Calculated properties

hcp nickel(0001) slab, 4.1 Å film | DFT-LDA | work function: 5.45 eV [expt.: Ni (Fm-3m): work function 5.35 eV]
FePtSb [P-62m] | r2SCAN meta-GGA | density of states within about 0.4 eV of the Fermi energy: 0.678 states/eV per atom | near-EF spin polarization: -46.49 % | maximum site-projected spin moment: 2.959 μB
Sc₂GaN₃ [P3̄m1, #164] | DFT (PBEsol) | calculated minimum direct energy gap: 1.973 eV
ordered In₀.₅Ga₀.₅As(112̄0) slab [P3m1, #156], 8.4 Å film | HSE03 | calculated minimum direct energy gap: 1.591 eV [expt.: bulk In0.5Ga0.5As (alloy, F-43m): band gap 0.81 eV]
SnGe₂ [P3m1, #156], neutral V(Sn) (site 2 of 2), 24-atom cell, Ge-rich | r2SCAN meta-GGA | formation enthalpy: 2.26 eV
3R-MoS2 [R3m], sheet, 2 layers | optB86b-vdW (remark: doubtful) | conduction band minimum below the vacuum level: 4.39 eV [expt.: MoS2 (P63/mmc): electron affinity 4 eV]
AgCuIn4 [I422] | PBE+D3(BJ) | density of states within about 0.2 eV of the Fermi energy: 0.408 states/eV per atom
aluminum(001) slab [Fm3̄m, #225], 6.0 Å film | MS2 (remark: doubtful: it includes the strain energy of another functional's geometry) | surface energy per unit area: 1.08 J/m2 [expt.: Al (Fm-3m): mean surface energy 1.08 J/m² (polycrystal)]